Calculations on Ti at the Σ7 (111) twist grain boundary of fcc Cu (substituting for Cu, 0.86 solute atoms per nm²) with r²SCAN (remark: the solute changed the boundary's structure) yield a shortest Ti-Cu distance of 2.48 Å, a Bader charge of the Ti solute of 1.38 e and an expansion normal to the boundary, relative to the clean one of 0.02 Å.
With optB88-vdW//rev-vdW-DF2, we obtain for the reaction Cu(C2H5)* + H* → Cu* + C2H6* on Al/Cu-terminated θ-CuAl2(101) (remark: the same calculation in rev-vdW-DF2 missed its lab check) an activation barrier from the separately adsorbed reactants of 1.09 eV.
Calculations on ABC-type thermal ALD of Ru on Ru(0001) (A = RuH2(PF3)4, B = O2, C = CH3OH) (doses: 10 Pa for 2 s then 100 Pa for 10 s then 100 Pa for 10 s, with 5 s purges) with a mean-field microkinetic model on rev-vdW-DF2 (worse than guessing on published processes) (remark: this model missed its lab check; unlimited, CVD-like growth from an endless supply of gas; not yet steady) yield a net Ru growth per cycle (400 °C) of 0.84 atoms/nm².
With HSE, we obtain for C on Si's site next to N on Si's site in diamond cubic Si [Fd-3m] (net spin 1 μB at charge 0 and 0 μB at charge -1) (remark: such values missed their lab check) a relaxation energy (charge 0, from the geometry of charge -1) of 0.12 eV, a Huang Rhys factor (charge 0, from the geometry of charge -1) of 3.3, an effective phonon energy (charge 0, along the 0/-1 configuration coordinate) of 36 meV, a relaxation energy (charge -1, from the geometry of charge 0) of 0.12 eV, a Huang Rhys factor (charge -1, from the geometry of charge 0) of 3.2 and an effective phonon energy (charge -1, along the 0/-1 configuration coordinate) of 37 meV.
With r²SCAN, we obtain for Mn replacing Si at the NiSi2(111)/α-quartz SiO2(0001) coincidence interface (Si-terminated NiSi2, O-terminated SiO2) (substituting for Si 1.5 Å from the interface plane, one solute atom per 0.88 nm², matched at 7:4 surface cells, rotated by 19.1°, SiO2 strained by 2.4% and 2.4%) (remark: not checked against measurements; an idealized interface, with no sites tried inside the SiO2; the partner has distorted) a segregation energy from a substitutional site in bulk NiSi2 (negative if bound) of 0.64 eV.
Calculations on an ordered monolayer of the carboxylic acid C5H10O2 (R-COOH → RCOO* + ½ H2, R = butyl) on clean niobium (110) surface with optB88-vdW on rev-vdW-DF2 geometries (remark: not checked against measurements; a small difference, which magnifies errors; at one density or more, a carboxylate has bent over, and binds through its carbon too) yield a reaction energy per added molecule (on going from 3.72 to 4.34 per nm², negative if favourable) of -3.1 eV and a reaction energy per added molecule (on going from 4.34 to 5.21 per nm², negative if favourable) of -2.8 eV.
Calculations on Ni(CH2CHCH2)2* → Ni(CH2CHCH2)* + CH2CHCH2* on the Ni/Si-terminated NiSi(010) surface (b < a < c) with rev-vdW-DF2 (remark: this method missed its lab check) yield an activation barrier from the adsorbed reactant of 0.42 eV and an energy of the transition state relative to the gas-phase reactant of -3.01 eV.
With r²SCAN, we obtain for Ru substituting for Ni at the Σ5 (210)[001] symmetric tilt grain boundary in fluorite NiSi2 (most stable site, one solute atom per 1.30 nm²) a shortest Ru-Si distance from the solute of 2.38 Å, a Bader charge of the Ru solute of -0.94 e and a Voronoi volume of the Ru solute of 13.4 Å³.
With r²SCAN, we obtain for palladium diffusion via vacancies in ditungsten carbide [P-31m, no. 162] (on W's site, paired with a vacancy of W) a Bader charge of Pd (in the lowest state) of -0.16 e, a magnetic moment of Pd (in the lowest state) of 0 μB, a relaxation volume (in the lowest state) of -3.6 Å³, a shortest Pd-C distance (in the lowest state) of 2.16 Å and a shortest Pd-W distance (in the lowest state) of 2.81 Å.
With RPBE, we obtain for the Si vacancy on Si/Ti-terminated C54 TiSi2(100) (ideal cut, with a the shortest axis and c the longest) (remark: the same calculation in r2SCAN missed its lab check on pure metals' adatoms; its lowest form is Si vacancy plus Si on Ti's site plus Ti on Si's site; a lower path may exist; may depend on the cell's size; this ideal face wouldn't be stable in equilibrium) a migration barrier (across [0-11]) of 1.37 eV and a saddle-point energy relative to the unreconstructed defect (across [0-11]) of 0.97 eV.
With binary-encounter-Bethe (BEB) theory on Hartree-Fock orbitals with an ωB97M-V threshold, we obtain for gaseous Cr(C6H6)(CO)2 (name: (benzene)dicarbonylchromium) (remark: not checked against measurements; a ground state's spin is unsure) a peak total electron-impact ionization cross section of 20.7 Å² and an electron energy at the peak of the ionization cross section of 83 eV.
Calculations on gaseous Mg(EtCp)F (name: (ethylcyclopentadienyl)fluoromagnesium) with ωB97M-V//ωB97X-D3(BJ) (remark: not checked against measurements) yield a vertical ionization energy of 8.75 eV, an adiabatic ionization energy of 8.34 eV, an adiabatic electron affinity of 0.10 eV and an anion vertical detachment energy of 0.81 eV.
With r2SCAN molecular dynamics, we obtain for the recoil ejection of Hf from the surface of bare monoclinic HfO2(-111) (kick 25° from the outward normal at a random open azimuth to the Hf atom, which has 6 Hf-O bonds to the surface and lies 0.91 Å below the highest atom, 1.31 nm² cell at 0 K, one trajectory after a recoil of 28.91 eV, the departing fragment being the kicked atoms with any ligands that hung on them, less any that have broken away) (remark: may be off, as the trajectory didn't conserve energy well) a kinetic energy of the departing fragment along the normal (at 94.41 fs) of 4.35 eV, a kinetic energy of the departing fragment along the normal (at 120 fs) of 2.99 eV, a kinetic energy of the departing fragment along the normal (at 152.74 fs) of 2.01 eV, a kinetic energy of the departing fragment along the normal (at 186.73 fs) of 2.03 eV, a kinetic energy of the departing fragment along the normal (at 218.57 fs) of 1.77 eV and a kinetic energy of the departing fragment along the normal (at 260.73 fs) of 0.84 eV.
Calculations on a bilayer of HfSSe (Se-Hf-S from the bottom) on SnS2 midway between AbC AcB and AbC BaC stacking (sites lettered from the bottom, anions in capitals, strained to a common lattice) with optB86b-vdW (remark: not checked against measurements) yield an electrostatic potential step (vacuum above minus below) of 38.1 mV.
Calculations on the gas-phase dissociation ScH(tBu)2 → Sc(tBu)2 + H with ωB97M-V//ωB97X-D3(BJ) (remark: not checked against measurements) yield a bond dissociation energy at 0 K of 3.32 eV.
With rev-vdW-DF2, we obtain for the transition state for diffusion of O into the Al-terminated Al3Ta(110) surface (1.4 O atoms/nm², between its most stable site up to 2.15 Å deep and that 2.15 to 5 Å deep) a vibrational frequency of O in the fixed host (lower of two modes across the path) of 378 cm⁻¹ and a vibrational frequency of O in the fixed host (higher of two modes across the path) of 463 cm⁻¹.
Calculations on the Ru_i defect in palladium silicide [P-62m, no. 189] with RPBE on r2SCAN geometries (remark: not checked against measurements; it pushes an atom of Pd off its site) yield a solution energy (against bulk Ru) of 0.86 eV.
Calculations on gaseous CoCl2(SMe2) (name: dichloro(dimethyl sulfide)cobalt) with binary-encounter-Bethe (BEB) theory on Hartree-Fock orbitals with an ωB97M-V threshold (remark: not checked against measurements) yield a total electron-impact ionization cross section at 10 eV of 0.0144 Å² and a total electron-impact ionization cross section at 12 eV of 0.330 Å².
Calculations on vanadium (V, which isn't a vacancy) on La's site in hexagonal La2O3 [P-3m1] (charge 0, spin 1, about C3v symmetry, nucleus: O with 1 V at 1.97 Å and 3 La at 2.36 Å, 1.97 Å from the atom with the most spin) with PBEsol on HSE06 geometries yield an isotropic ¹⁷O hyperfine coupling a of 1.89 MHz, an axial ¹⁷O hyperfine coupling b (A∥ = a + 2b) of 3.35 MHz, a quadrupole coupling eQVzz/h of ¹⁷O of -2.68 MHz and a net spin on the atom (in its Voronoi cell) of 0.066 electrons.
Calculations on the W_Ga defect in IGZO [P2/m, no. 10] (Ga and Zn ordered in rows, charge +1, spin 1, about Cs symmetry, nucleus: Ga with 5 O at 1.86 to 2.17 Å, 3.36 Å from the atom with the most spin, mean of 2 alike) with HSE yield a net spin on the atom (in its Voronoi cell) of 0.003 electrons, a net s spin on the atom (in its PAW sphere) of 0.001 electrons and a net p spin on the atom (in its PAW sphere) of 0.001 electrons.
Calculations on the V_Ti defect in anatase titanium dioxide (net spin 1 μB at charge -3 and 0 μB at charge -4) with HISS (remark: one charge is never the lowest (negative U); such values missed their lab check) yield a relaxation energy (charge -3, from the geometry of charge -4) of 1.66 eV, a Huang Rhys factor (charge -3, from the geometry of charge -4) of 35, an effective phonon energy (charge -3, along the -3/-4 configuration coordinate) of 44 meV, a relaxation energy (charge -4, from the geometry of charge -3) of 1.88 eV, a Huang Rhys factor (charge -4, from the geometry of charge -3) of 34 and an effective phonon energy (charge -4, along the -3/-4 configuration coordinate) of 53 meV.
Calculations on the Ga_Si-Li_i associate in low quartz (silica) (in its lowest form at each charge) with HSE (remark: not checked against measurements) yield a relaxation volume (charge 0) of 16.2 Å³, a slope of the formation energy with tensile biaxial strain in the (001) plane (charge 0) of -79 meV/%, a slope of the formation energy with tensile strain under uniaxial stress along [100] (charge 0, minimum over orientations) of -50 meV/% and a slope of the formation energy with tensile strain under uniaxial stress along [100] (charge 0, maximum over orientations) of -14 meV/%.
Calculations on an N atom (bonded to 2 C and Hf, and to Mo of the surface; one of 3 alike) of intact adsorbed Hf(NEtMe)4 on bare Mo(110) surface (coverage 0.65 per nm²) with r2SCAN on r2SCAN+rVV10 geometries yield a Bader charge of N (ground state) of -1.27 e, a Bader charge of N (with the core hole, counting its charge) of -1.20 e, an adsorbate's gain of Bader electrons with the core hole (which overstates the charge transfer) of 0.60 and a range of the initial-state N 1s shifts over the like atoms (highest less lowest) of 0.18 eV.
With HSE06 on r2SCAN geometries, we obtain for an O atom (neighbours Ga at 1.93 Å (which has 4 O), In at 2.08 Å (5 O), In at 2.23 Å (6 O); 1.95 Å from the defect) at an O vacancy (charge +2; the missing O was bonded to 3 In and 1 Zn; nearest metals In at 2.1 Å, In at 2.4 Å, In at 2.7 Å, Zn at 2.8 Å and Zn at 3.4 Å) in amorphous phase of In-Ga-Zn-O with 2:1:3 cation stoichiometry (remark: such values missed their lab check; a learned potential made the glass; includes a lasting rearrangement of the glass) a quadrupole coupling C_Q of ¹⁷O of 5.31 MHz and a field-gradient asymmetry η of 0.84.
Calculations on a short-circuited metal-insulator-metal stack (metal: Mo(110), insulator: wurtzite Al0.67Sc0.33N(0001)) (8 cation planes thick, ordered alloy with zigzag chains of the rarer cation, bcc Mo strained to fit the film, abrupt single-domain model, with W in place of the metal of the electrode's first plane at its top interface, polarized away from the top interface) with RPBE on r2SCAN+rVV10 geometries (remark: not checked against measurements) yield a shift of the top interface's electron barrier from the unmodified interface's of -0.05 eV.
Calculations on an ordered monolayer of the carboxylic acid C11H5F17O2 (R-COOH → RCOO* + ½ H2, R = 1H,1H,2H,2H-perfluorodecyl) on bare θ-TaN(0001), ending in Ta (3.84 molecules per nm², 2 per cell) with optB88-vdW on rev-vdW-DF2 geometries (remark: not checked against measurements; the uncoated surface has a lower, rebuilt form; a carboxylate has bent over, and binds through its carbon too) yield a reaction energy per molecule (from the uncoated surface and the gas, negative if favourable) of -4.28 eV.
With HSE, we obtain for the Al_In-Mo_In associate in bixbyite indium(III) oxide [Ia-3, no. 206] (charge +1, spin 1, on the In site with 6 O at a mean 2.18 Å and the In site with 6 O at a mean 2.19 Å, about C1 symmetry, nucleus: Mo with 6 O at 2.01 to 2.17 Å, part of the defect and with the most spin) (remark: not checked against measurements) a quadrupole coupling eQVzz/h of ⁹⁵Mo of 7.71 MHz and a field-gradient asymmetry η of 0.42.
With LAK on r2SCAN geometries, we obtain for Te-doped InN (P63mc, 1.39% of N sites substituted, 4.5×10²⁰ cm⁻³) (periodic array of neutral dopants, at the undoped r2SCAN lattice, no spin-orbit coupling) (remark: not checked against measurements) a number of free electrons per dopant of 1.
With r2SCAN with half a core hole, we obtain for an O atom (neighbours In at 2.03 Å (which has 5 O), In at 2.10 Å (6 O), In at 2.12 Å (6 O)) in amorphous In-Ga-Zn oxide (In:Ga:Zn = 2:1:1) (defect-free, quenched sample 6, 1 eV broadening, energy scale calibrated to ZnO's measured peak) (remark: not checked against measurements; a learned potential made the glass) a peak cross-section of the O K-edge absorption (1st of 3 peaks) of 1.24 Mb, a peak cross-section of the O K-edge absorption (2nd of 3 peaks) of 0.96 Mb and a peak cross-section of the O K-edge absorption (3rd of 3 peaks) of 0.49 Mb.
Calculations on Ga on Hf's site next to N on O's site in HfZrO4 [Pc] (polar orthorhombic phase, Hf and Zr in alternate (001) planes, charge +1, spin 1/2, on the O site with 2 Hf and 1 Zr at a mean 2.11 Å, about C1 symmetry, nucleus: O with 2 Zr at 1.97 to 2.04 Å, 2.79 Å from the atom with the most spin) with r2SCAN on HSE06 geometries (remark: in a test radical the isotropic part was over 25% off the all-electron value) yield an isotropic ¹⁷O hyperfine coupling a of -6.82 MHz and an axial ¹⁷O hyperfine coupling b (A∥ = a + 2b) of -3.63 MHz.
With ωB97M-V//ωB97X-D3(BJ), we obtain for the gas-phase abstraction Al(CH3CH(CH3)O)(CH3)2 + Cl → Al(CH3CH(CH3)O)(CH2)(CH3) + HCl a Eckart tunneling factor at the highest transition state (100 °C) of 1, a Eckart tunneling factor at the highest transition state (200 °C) of 1, a Eckart tunneling factor at the highest transition state (300 °C) of 1 and a Eckart tunneling factor at the highest transition state (400 °C) of 1.
Calculations on a Zn atom (bonded to 4 O; 3.35 Å from the defect) at interstitial H (charge -1; as a hydroxyl; nearest metals Zn at 2.2 Å, Zn at 2.4 Å, Zn at 2.4 Å, Zn at 2.4 Å and Zn at 2.8 Å) in amorphous oxide of Ga and Zn in the atomic ratio 1:5 with r²SCAN (remark: such values missed their lab check; a learned potential made the glass; it may ionize in a larger cell; metals trap two of the electrons, and in HSE06 such forms are almost never as stable as charge +1; includes a lasting rearrangement of the glass) yield a quadrupole coupling C_Q of ⁶⁷Zn of 13.7 MHz and a field-gradient asymmetry η of 0.53.